1. amorphous Ta2O5, interstitial Ag, mean over sites: HSE (remark: this method missed its lab check; a learned potential made the glass; often inside a band) vertical trap level above the valence band edge for q = +1 → +2 -0.09 eV, E_CBM − ε_vert(+1→+2) 4.97 eV